Relaxed structures from a DFT study of an O vacancy near the interface of amorphous Al2O3 on ZnO(11-20)

They can include metastable forms and reference structures, such as a clean host or a free molecule. Learned potentials proposed many of the starting structures, and made any amorphous part.

A periodic cell (Al50O138Zn64, charge +2), relaxed in HSE06:
252
Lattice="11.2082 0 0 0 10.4233 0 0 0 24.4161" pbc="T T T"
Zn 7.516 2.711 0.201
O 3.938 7.165 0.487
O 9.692 1.744 0.566
Zn 3.826 5.16 0.577
O 7.558 10.04 0.571
Zn 9.551 10.214 0.563
O 1.861 4.624 0.73
O 7.563 4.592 0.714
Zn 1.985 7.916 0.735
O 3.776 2.085 0.82
Zn 1.856 2.621 0.759
O 9.474 7.279 0.818
Zn 7.638 7.914 0.756
O 2.005 9.809 0.828
Zn 3.747 0.076 0.889
Zn 9.319 5.241 0.894
O 6.708 2.084 2.203
Zn 10.345 2.534 2.234
Zn 6.627 5.205 2.228
Zn 4.818 7.822 2.205
Zn 6.723 0.135 2.265
O 4.721 4.658 2.268
O 6.672 7.207 2.31
O 4.869 9.809 2.324
O 10.373 9.784 2.34
Zn 1.025 10.417 2.339
O 1.038 1.982 2.376
Zn 4.869 2.688 2.36
O 10.404 4.535 2.363
Zn 1.036 5.235 2.432
O 1.116 7.189 2.419
Zn 10.476 7.829 2.394
Zn 7.621 2.654 3.819
Zn 3.896 0.006 3.921
Zn 9.479 0.008 3.945
O 3.904 1.99 3.943
O 9.476 1.985 3.932
O 7.586 4.627 3.917
Zn 3.868 5.248 3.92
O 3.922 7.228 3.892
Zn 7.617 7.827 3.868
O 7.607 9.808 3.906
Zn 2.023 2.588 3.957
O 2.023 4.57 3.991
Zn 9.464 5.191 3.968
O 9.479 7.182 4.002
Zn 2.057 7.859 3.976
O 2.023 9.826 3.994
Zn 6.685 0.048 5.496
O 6.709 2.012 5.51
Zn 4.834 2.633 5.536
Zn 10.442 2.602 5.522
Zn 6.684 5.212 5.521
Zn 4.825 7.84 5.514
Zn 10.496 7.806 5.545
Zn 1.087 0.005 5.592
O 1.099 1.98 5.607
O 4.815 4.616 5.558
O 10.429 4.583 5.59
Zn 1.096 5.183 5.599
O 1.125 7.169 5.601
O 6.696 7.204 5.574
O 4.84 9.807 5.556
O 10.418 9.783 5.594
Zn 7.882 7.979 6.81
Zn 3.886 0.025 7.128
Zn 7.696 2.542 7.092
O 7.659 4.573 7.132
Zn 9.569 0.014 7.241
O 3.912 1.99 7.169
O 9.557 1.978 7.202
Zn 2.026 2.598 7.22
O 2.028 4.579 7.237
Zn 3.886 5.193 7.176
Zn 9.543 5.174 7.228
O 3.911 7.186 7.171
O 9.539 7.172 7.226
Zn 1.988 7.8 7.215
O 2.038 9.775 7.217
O 7.653 9.834 7.162
O 6.763 2.008 8.795
Zn 4.836 2.535 8.786
Zn 10.495 2.566 8.834
O 4.831 4.569 8.813
Zn 6.72 4.688 8.758
Zn 4.448 7.959 8.807
O 4.865 9.81 8.766
Zn 1.12 10.401 8.849
Zn 6.749 10.415 8.819
O 1.162 1.959 8.883
O 10.447 4.55 8.86
Zn 1.117 5.157 8.882
O 1.138 7.151 8.89
Zn 10.471 7.791 8.854
O 10.457 9.761 8.868
Zn 3.892 0.008 10.412
O 3.997 1.973 10.433
O 7.667 4.519 10.368
O 3.988 7.127 10.438
O 2.067 9.709 10.411
O 7.675 9.751 10.401
O 9.611 1.866 10.462
Zn 7.753 2.489 10.453
Zn 2.11 2.558 10.524
O 2.055 4.553 10.497
Zn 3.922 5.131 10.476
Zn 9.551 5.099 10.535
O 9.555 7.106 10.456
Zn 2.059 7.748 10.522
Zn 9.605 10.313 10.575
Zn 7.944 7.974 11.037
O 4.91 9.719 11.91
O 6.804 1.855 12.089
Zn 10.664 2.369 12.065
Zn 4.894 2.52 12.129
O 10.547 4.346 12.088
O 4.902 4.535 12.116
Zn 6.803 5.085 12.071
Zn 4.88 7.745 12.12
O 1.332 1.776 12.169
Zn 10.527 7.585 12.152
O 10.549 9.574 12.207
Zn 1.22 10.239 12.184
Zn 6.758 10.277 12.224
Zn 1.179 5.06 12.252
O 1.249 7.133 12.26
O 6.734 7.059 12.332
O 8.046 4.122 13.127
O 8.136 9.157 13.081
O 9.226 6.471 13.184
O 2.687 9.384 13.229
O 9.312 1.508 13.418
O 3.751 1.591 13.396
O 2.48 4.15 13.403
O 3.758 6.776 13.422
Al 7.791 2.458 13.482
Al 4.161 10.313 13.516
Al 3.998 5.024 13.643
Al 2.296 7.743 13.624
Al 9.691 4.799 13.669
Al 7.901 7.514 13.702
Al 2.205 2.376 13.83
Al 9.596 9.903 13.917
O 5.654 10.009 14.335
O 0.567 2.857 14.365
O 0.206 5.541 14.37
O 11.097 0.226 14.61
O 6.794 2.017 14.845
O 9.873 8.272 14.848
Al 10.396 1.917 14.857
O 4.924 4.214 14.879
O 9.518 3.672 15.087
O 1.339 8.12 15.1
Al 11.137 7.058 15.199
Al 1.274 4.333 15.315
Al 6.799 0.296 15.404
O 7.489 7.285 15.391
O 8.547 10.369 15.479
O 2.431 0.389 15.678
O 2.744 5.541 15.702
Al 0.997 9.861 15.729
O 2.524 2.977 15.756
Al 6.155 3.221 15.986
Al 3.777 4.147 16.28
O 6.875 4.844 16.28
O 4.957 7.72 16.326
Al 8.941 7.725 16.342
Al 6.249 6.488 16.49
O 10.132 1.786 16.607
O 10.293 6.619 16.668
Al 9.978 3.543 16.8
Al 3.166 1.499 16.862
O 4.644 2.686 16.949
O 0.367 4.344 16.885
Al 3.433 6.746 16.988
O 6.32 0.078 17.062
Al 9.44 0.151 17.083
O 11.092 9.716 17.201
O 7.278 2.732 17.368
O 4.578 5.394 17.456
Al 5.015 9.114 17.636
O 1.724 6.817 17.719
O 8.704 8.8 17.683
O 3.915 0.049 17.826
Al 7.444 4.552 17.931
Al 0.189 5.896 18.005
O 7.221 6.591 18.009
O 9.207 4.421 18.148
Al 7.026 1.249 18.242
O 2.149 1.601 18.417
O 3.871 7.884 18.414
O 8.676 0.723 18.614
O 2.788 4.161 18.825
Al 7.583 8.098 18.884
Al 11.103 9.031 18.864
Al 4.511 4.493 19.027
Al 1.33 3.053 19.093
O 10.689 7.309 19.124
Al 2.349 7.66 19.145
O 6.137 9.11 19.134
Al 2.827 0.144 19.185
O 6.263 4.17 19.23
O 1.63 9.252 19.292
O 10.87 2.39 19.353
O 0.402 4.747 19.416
Al 9.975 3.945 19.746
O 6.287 1.473 19.917
Al 9.689 1.262 20.075
O 10.387 9.951 20.191
O 8.646 2.774 20.297
Al 5.72 10.259 20.442
Al 6.974 3.128 20.512
O 2.173 6.645 20.478
O 8.152 7.733 20.497
Al 9.795 6.96 20.639
O 3.916 10.309 20.635
Al 2.32 4.813 20.653
O 4.183 4.735 20.761
O 1.79 3.041 20.852
O 9.467 5.232 20.888
O 6.872 4.371 21.795
O 11.028 7.619 21.761
O 6.638 9.647 21.82
O 1.383 0.167 22.014
O 10.146 1.183 21.958
Al 10.88 9.94 21.951
Al 5.279 5.075 22.081
O 5.453 6.834 22.124
Al 1.599 7.091 22.13
Al 7.094 7.776 22.097
Al 1.651 1.971 22.183
O 1.835 5.273 22.349
Al 3.135 10.112 22.312
Al 8.643 4.94 22.479
O 2.926 8.274 22.515
O 3.299 1.57 22.704
O 8.467 6.781 22.776
O 8.786 3.304 23.093
Al 10.125 2.277 23.351
Al 4.57 7.919 23.373
O 10.175 9.22 23.428
O 0.68 2.774 23.474
O 4.628 4.161 23.479
Al 10.23 7.357 23.528
O 4.512 9.806 23.548
O 6.12 1.564 23.623
Al 4.552 2.388 23.646
O 10.305 5.316 23.57
Al 6.357 10.153 23.581
Al 0.844 5.077 23.745
O 6.377 8.245 23.78
O 0.874 6.98 23.897

A periodic cell (Al50O138Zn64, charge +1, net moment 1 μB), relaxed in HSE06:
252
Lattice="11.2082 0 0 0 10.4233 0 0 0 24.4161" pbc="T T T"
Zn 7.523 2.714 0.226
O 3.941 7.173 0.494
O 9.676 1.751 0.571
Zn 3.831 5.167 0.589
O 7.553 10.048 0.577
Zn 9.548 10.217 0.571
O 1.861 4.636 0.735
O 7.557 4.602 0.722
O 3.776 2.093 0.824
Zn 1.854 2.63 0.768
O 9.47 7.291 0.818
Zn 1.988 7.925 0.752
Zn 7.629 7.926 0.783
O 2.002 9.82 0.824
Zn 3.745 0.083 0.901
Zn 9.314 5.253 0.9
O 6.709 2.09 2.208
Zn 10.342 2.538 2.244
Zn 6.631 5.212 2.25
Zn 4.821 7.823 2.231
Zn 6.721 0.138 2.281
O 4.721 4.663 2.276
O 6.677 7.216 2.337
O 4.865 9.813 2.328
O 10.375 9.789 2.338
Zn 1.027 10.42 2.348
O 1.037 1.988 2.38
Zn 4.868 2.692 2.375
O 10.4 4.54 2.362
Zn 1.032 5.24 2.446
O 1.117 7.195 2.424
Zn 10.472 7.832 2.406
Zn 7.614 2.643 3.847
Zn 3.896 0.002 3.941
O 3.9 1.989 3.947
O 9.476 1.984 3.932
O 7.584 4.618 3.927
Zn 3.864 5.245 3.936
O 3.911 7.226 3.901
Zn 7.621 7.828 3.925
O 7.607 9.812 3.904
Zn 9.478 0.005 3.954
Zn 2.018 2.59 3.973
O 2.015 4.574 3.999
Zn 9.461 5.188 3.98
O 9.485 7.176 4
Zn 2.042 7.855 4.005
O 2.021 9.825 3.993
Zn 6.701 0.021 5.527
O 6.714 1.997 5.527
Zn 10.431 2.589 5.542
Zn 6.679 5.205 5.538
Zn 4.827 7.828 5.533
O 1.094 1.975 5.611
Zn 4.837 2.609 5.555
O 4.81 4.595 5.556
O 10.424 4.572 5.594
Zn 1.087 5.191 5.617
O 1.109 7.176 5.626
O 6.694 7.193 5.587
Zn 10.455 7.803 5.582
O 4.84 9.8 5.561
O 10.42 9.783 5.589
Zn 1.085 10.419 5.601
Zn 7.663 2.576 7.14
Zn 7.719 7.849 7.067
O 3.921 1.969 7.186
O 9.528 1.959 7.199
Zn 2.04 2.581 7.226
O 2.032 4.564 7.234
O 7.635 4.584 7.161
Zn 3.89 5.188 7.181
Zn 9.527 5.164 7.233
O 3.927 7.175 7.185
O 9.508 7.157 7.23
Zn 2.032 7.795 7.239
O 2.038 9.773 7.213
O 7.646 9.778 7.162
Zn 3.9 10.414 7.166
Zn 9.533 10.406 7.234
O 6.757 1.945 8.793
Zn 10.479 2.536 8.825
Zn 4.88 2.569 8.786
O 10.451 4.521 8.848
O 4.847 4.576 8.813
Zn 6.707 5.088 8.766
Zn 4.78 7.812 8.798
Zn 10.475 7.776 8.832
O 4.871 9.749 8.771
Zn 1.11 10.391 8.841
Zn 6.739 10.383 8.806
O 1.151 1.95 8.877
Zn 1.115 5.144 8.878
O 1.133 7.136 8.881
O 10.45 9.749 8.859
O 7.653 4.537 10.336
O 3.996 1.953 10.409
Zn 7.728 2.525 10.402
O 3.988 7.127 10.422
O 9.547 7.081 10.425
O 2.057 9.716 10.407
O 7.678 9.678 10.373
Zn 3.901 10.395 10.384
O 9.582 1.849 10.453
Zn 2.115 2.546 10.507
O 2.05 4.543 10.496
Zn 3.916 5.138 10.463
Zn 9.549 5.08 10.513
Zn 2.089 7.755 10.482
Zn 9.576 10.28 10.567
Zn 7.766 7.781 10.683
O 4.92 9.734 11.922
Zn 10.643 2.366 12.039
Zn 6.793 5.082 12.046
O 6.8 1.844 12.055
Zn 4.887 2.502 12.099
O 10.534 4.346 12.08
O 4.894 4.525 12.107
Zn 10.482 7.608 12.109
Zn 4.87 7.753 12.094
Zn 6.794 10.247 12.125
O 1.315 1.785 12.158
Zn 1.164 5.081 12.237
O 1.229 7.151 12.236
O 10.53 9.59 12.205
Zn 1.207 10.241 12.163
O 6.732 7.07 12.271
O 8.029 4.121 13.117
O 8.095 9.23 13.149
O 9.218 6.491 13.18
O 2.675 9.398 13.215
O 9.306 1.524 13.419
O 3.736 1.601 13.386
Al 7.772 2.449 13.45
O 2.466 4.164 13.399
O 3.749 6.781 13.405
Al 4.153 10.321 13.517
Al 3.992 5.027 13.624
Al 7.882 7.552 13.628
Al 2.285 7.753 13.595
Al 9.673 4.814 13.652
Al 2.188 2.388 13.797
Al 9.586 9.931 13.913
O 0.563 2.87 14.361
O 0.205 5.551 14.351
O 5.574 9.992 14.42
O 11.09 0.25 14.61
O 6.788 2.009 14.827
O 9.904 8.309 14.833
Al 10.39 1.939 14.851
O 4.919 4.217 14.864
O 9.513 3.697 15.078
O 1.346 8.125 15.088
Al 11.138 7.068 15.171
Al 1.276 4.346 15.297
O 7.507 7.307 15.349
Al 6.789 0.282 15.394
O 8.547 10.385 15.504
O 2.419 0.388 15.694
O 2.746 5.549 15.692
Al 0.987 9.864 15.716
O 2.515 2.987 15.761
Al 6.15 3.221 15.964
Al 3.776 4.151 16.264
O 6.864 4.852 16.263
O 4.968 7.711 16.328
Al 8.957 7.776 16.299
Al 6.285 6.513 16.45
O 10.131 1.816 16.606
O 10.293 6.647 16.649
Al 9.973 3.573 16.784
Al 3.159 1.506 16.856
O 4.642 2.686 16.935
O 0.36 4.371 16.867
Al 3.439 6.745 16.98
O 6.327 0.079 17.068
Al 9.444 0.181 17.083
O 11.087 9.733 17.202
O 7.268 2.743 17.357
O 4.55 5.378 17.463
Al 5.018 9.123 17.623
O 1.726 6.818 17.715
O 8.702 8.799 17.68
O 3.92 0.06 17.828
Al 7.426 4.564 17.918
Al 0.184 5.908 17.986
O 7.207 6.587 18
O 9.192 4.429 18.141
Al 7.024 1.258 18.232
O 2.151 1.61 18.427
O 3.866 7.896 18.402
O 8.675 0.736 18.616
O 2.777 4.163 18.862
Al 7.58 8.092 18.872
Al 11.098 9.04 18.858
Al 4.502 4.495 19.031
Al 1.325 3.058 19.109
O 10.689 7.317 19.121
Al 2.346 7.663 19.138
O 6.134 9.104 19.133
Al 2.828 0.146 19.181
O 6.257 4.173 19.228
O 1.627 9.256 19.291
O 10.867 2.394 19.363
O 0.387 4.754 19.399
Al 9.968 3.953 19.735
O 6.287 1.476 19.914
Al 9.685 1.269 20.078
O 10.385 9.958 20.191
O 8.643 2.782 20.299
Al 5.721 10.259 20.435
Al 6.97 3.134 20.507
O 2.174 6.651 20.478
O 8.149 7.734 20.491
Al 9.796 6.965 20.634
O 3.917 10.312 20.636
Al 2.326 4.818 20.664
O 4.188 4.74 20.771
O 1.772 3.053 20.872
O 9.469 5.238 20.887
O 6.874 4.375 21.795
O 11.027 7.628 21.76
O 6.636 9.651 21.82
O 1.383 0.169 22.017
O 10.14 1.187 21.963
Al 10.877 9.945 21.951
Al 5.285 5.08 22.089
O 5.456 6.839 22.132
Al 1.601 7.104 22.129
Al 7.096 7.782 22.097
Al 1.649 1.971 22.195
Al 3.139 10.117 22.314
O 1.836 5.287 22.357
Al 8.646 4.946 22.478
O 2.933 8.28 22.515
O 3.302 1.575 22.705
O 8.47 6.787 22.772
O 8.79 3.315 23.101
Al 10.122 2.28 23.358
Al 4.574 7.926 23.383
O 10.168 9.228 23.427
O 0.679 2.758 23.489
O 4.63 4.167 23.485
Al 10.225 7.368 23.531
O 6.122 1.571 23.626
O 10.308 5.33 23.575
O 4.514 9.812 23.553
Al 6.358 10.16 23.586
Al 4.554 2.393 23.652
Al 0.848 5.109 23.758
O 6.383 8.251 23.783
O 0.875 7.002 23.899

A periodic cell (Al50O138Zn64), relaxed in HSE06:
252
Lattice="11.2082 0 0 0 10.4233 0 0 0 24.4161" pbc="T T T"
Zn 7.526 2.716 0.252
O 3.948 7.175 0.506
O 9.677 1.75 0.579
Zn 3.841 5.169 0.607
O 7.554 10.051 0.585
Zn 9.55 10.215 0.58
O 1.865 4.642 0.742
O 7.555 4.609 0.735
O 3.78 2.094 0.831
Zn 1.858 2.635 0.781
O 9.471 7.298 0.82
Zn 1.992 7.926 0.77
Zn 7.624 7.932 0.811
O 2.002 9.824 0.822
Zn 3.747 0.082 0.916
Zn 9.313 5.26 0.911
O 6.716 2.091 2.213
Zn 6.726 0.136 2.3
Zn 10.345 2.537 2.257
O 4.726 4.663 2.288
Zn 6.641 5.214 2.28
Zn 4.828 7.821 2.264
O 4.868 9.812 2.336
O 10.38 9.788 2.339
O 1.042 1.988 2.387
Zn 4.873 2.692 2.392
O 10.401 4.54 2.365
O 1.122 7.196 2.433
O 6.687 7.22 2.367
Zn 10.472 7.83 2.423
Zn 1.033 10.417 2.36
Zn 1.033 5.241 2.463
O 9.48 1.979 3.936
Zn 7.614 2.631 3.874
O 7.586 4.609 3.947
O 3.912 7.222 3.922
O 7.612 9.809 3.908
O 3.904 1.984 3.954
Zn 2.022 2.587 3.99
O 2.015 4.572 4.009
Zn 3.869 5.24 3.961
Zn 9.463 5.182 4
O 9.494 7.167 4.004
Zn 2.038 7.847 4.035
Zn 7.625 7.821 3.991
O 2.025 9.82 3.994
Zn 3.903 10.418 3.965
Zn 9.483 10.421 3.965
O 6.722 1.974 5.541
O 1.097 1.965 5.616
Zn 4.847 2.591 5.576
Zn 10.428 2.574 5.562
O 4.816 4.578 5.562
O 10.427 4.56 5.605
Zn 1.088 5.19 5.639
Zn 6.687 5.205 5.574
O 1.106 7.175 5.649
O 6.71 7.188 5.63
Zn 4.842 7.812 5.569
Zn 10.427 7.792 5.622
O 4.847 9.789 5.567
O 10.426 9.776 5.587
Zn 1.089 10.405 5.615
Zn 6.72 10.409 5.563
O 3.933 1.946 7.199
O 9.511 1.933 7.196
Zn 2.058 2.567 7.23
Zn 7.651 2.604 7.167
O 2.052 4.551 7.237
O 7.617 4.589 7.203
Zn 3.915 5.187 7.205
Zn 9.507 5.161 7.244
O 9.474 7.148 7.235
O 3.961 7.169 7.223
O 7.644 9.712 7.17
O 2.05 9.761 7.213
Zn 3.924 10.379 7.2
Zn 9.503 10.368 7.233
Zn 7.583 7.733 7.314
Zn 2.077 7.781 7.263
O 6.756 1.912 8.787
Zn 10.47 2.514 8.816
Zn 4.909 2.598 8.787
O 10.459 4.499 8.841
O 4.893 4.581 8.816
Zn 6.72 5.384 8.786
Zn 5.048 7.704 8.808
Zn 10.47 7.754 8.821
O 4.889 9.689 8.777
O 10.456 9.732 8.849
Zn 1.108 10.377 8.833
Zn 6.738 10.369 8.794
O 1.147 1.938 8.869
Zn 1.118 5.13 8.875
O 1.129 7.119 8.877
O 7.645 4.53 10.299
Zn 7.603 7.647 10.301
O 7.683 9.619 10.341
O 9.568 1.825 10.441
O 3.999 1.929 10.39
Zn 7.719 2.545 10.37
Zn 3.93 5.143 10.44
O 3.999 7.126 10.397
O 9.506 7.075 10.399
O 2.059 9.712 10.401
Zn 3.92 10.358 10.36
Zn 2.127 2.534 10.487
O 2.061 4.532 10.493
Zn 9.534 5.08 10.49
Zn 2.12 7.748 10.451
Zn 9.551 10.243 10.547
O 4.927 9.732 11.932
O 6.8 1.823 12.029
Zn 10.627 2.361 12.01
Zn 6.8 5.085 12.004
Zn 6.82 10.206 12.042
O 1.304 1.784 12.14
Zn 4.889 2.482 12.072
O 10.527 4.343 12.066
O 4.897 4.507 12.093
Zn 10.443 7.611 12.055
Zn 4.879 7.739 12.063
Zn 1.198 10.232 12.14
Zn 1.158 5.09 12.219
O 6.732 7.066 12.215
O 1.215 7.156 12.216
O 10.516 9.592 12.2
O 8.018 4.113 13.104
O 9.222 6.498 13.188
O 8.066 9.259 13.184
O 2.663 9.403 13.209
O 9.304 1.526 13.415
O 3.726 1.599 13.375
Al 7.759 2.436 13.42
O 2.462 4.167 13.395
O 3.743 6.774 13.388
Al 4.149 10.316 13.51
Al 9.661 4.814 13.632
Al 3.998 5.019 13.598
Al 7.857 7.555 13.558
Al 2.28 7.752 13.569
Al 2.175 2.391 13.752
Al 9.584 9.937 13.9
O 0.209 5.543 14.337
O 0.567 2.868 14.357
O 5.515 9.979 14.481
O 11.087 0.259 14.608
Al 10.388 1.945 14.841
O 6.787 1.997 14.813
O 9.932 8.333 14.823
O 4.914 4.211 14.852
O 9.513 3.705 15.067
Al 11.136 7.065 15.14
O 1.351 8.115 15.077
Al 1.28 4.344 15.285
O 7.519 7.317 15.313
Al 6.783 0.266 15.381
O 8.546 10.383 15.514
O 2.408 0.37 15.723
O 2.744 5.548 15.692
Al 0.978 9.852 15.703
O 2.507 2.986 15.776
Al 6.147 3.214 15.945
O 6.855 4.851 16.249
Al 3.776 4.148 16.252
O 4.978 7.698 16.33
Al 8.967 7.808 16.26
Al 6.314 6.526 16.416
O 10.127 1.828 16.601
O 10.293 6.66 16.631
Al 9.969 3.585 16.768
Al 3.153 1.508 16.854
O 4.643 2.681 16.926
O 0.354 4.38 16.855
Al 3.441 6.737 16.974
O 6.336 0.072 17.068
Al 9.447 0.192 17.077
O 11.082 9.737 17.203
O 7.262 2.744 17.348
O 4.529 5.361 17.471
Al 5.021 9.125 17.611
O 1.725 6.814 17.716
O 8.698 8.79 17.673
O 3.932 0.068 17.839
Al 7.413 4.567 17.907
Al 0.178 5.912 17.968
O 7.198 6.575 17.993
O 9.182 4.427 18.134
Al 7.024 1.258 18.222
O 2.154 1.612 18.441
O 3.86 7.902 18.392
O 8.677 0.738 18.614
O 2.77 4.161 18.892
Al 7.58 8.081 18.861
Al 11.095 9.042 18.855
Al 4.496 4.489 19.034
Al 1.321 3.058 19.119
O 10.687 7.318 19.118
Al 2.345 7.659 19.133
O 6.134 9.093 19.132
Al 2.831 0.142 19.181
O 6.252 4.168 19.227
O 1.625 9.254 19.293
O 10.865 2.393 19.366
O 0.374 4.755 19.386
Al 9.963 3.954 19.725
O 6.29 1.471 19.91
Al 9.683 1.27 20.078
O 10.385 9.959 20.194
O 8.642 2.782 20.3
Al 5.723 10.252 20.429
Al 6.968 3.132 20.503
O 2.178 6.652 20.48
O 8.148 7.728 20.485
Al 9.797 6.963 20.632
O 3.919 10.309 20.64
Al 2.332 4.817 20.674
O 4.194 4.738 20.78
O 1.757 3.058 20.888
O 9.47 5.235 20.887
O 6.877 4.372 21.794
O 11.029 7.623 21.761
O 6.636 9.649 21.821
O 1.386 0.168 22.023
O 10.14 1.19 21.966
Al 10.878 9.95 21.953
Al 5.29 5.077 22.097
O 5.46 6.836 22.141
Al 1.604 7.108 22.132
Al 7.099 7.782 22.1
Al 1.65 1.97 22.206
Al 3.145 10.116 22.32
O 1.839 5.293 22.365
Al 8.652 4.945 22.479
O 2.939 8.28 22.52
O 3.307 1.576 22.708
O 8.474 6.785 22.768
O 8.792 3.318 23.112
Al 10.123 2.28 23.367
Al 4.58 7.926 23.395
O 10.166 9.231 23.424
O 0.681 2.75 23.502
O 4.634 4.167 23.494
Al 10.225 7.371 23.534
O 6.127 1.571 23.63
O 10.313 5.334 23.581
O 4.519 9.812 23.561
Al 6.362 10.16 23.592
Al 4.558 2.392 23.661
Al 0.853 5.123 23.77
O 6.392 8.25 23.789
O 0.879 7.011 23.904
